DFT results

Calculations on Ti5Mn4Au (P4/mmm) with r2SCAN yield a colour CIELAB (L*) of 78, a colour CIELAB (a*) of -1, a colour CIELAB (b*) of 2 and a colour CIELAB (C*) of 2.